First-principles data

bare In0.5Ga0.5As(110), recoil ejection of In from the surface, kick 50° from the outward normal at a random open azimuth to the In atom, which has 3 In-As bonds to the surface and lies 0.71 Å below the highest atom, 1.46 nm² cell at 0 K, one trajectory after a recoil of 9.646 eV by r2SCAN molecular dynamics (remark: may be off, as the trajectory didn't conserve energy well) => perpendicular kinetic energy E_⊥ of In at 21.21 fs 3.62 eV, perpendicular kinetic energy E_⊥ of In at 40.77 fs 3.13 eV, perpendicular kinetic energy E_⊥ of In at 63.86 fs 2.71 eV, perpendicular kinetic energy E_⊥ of In at 87.7 fs 2.44 eV, perpendicular kinetic energy E_⊥ of In at 114.83 fs 2.28 eV, perpendicular kinetic energy E_⊥ of In at 139.7 fs 2.27 eV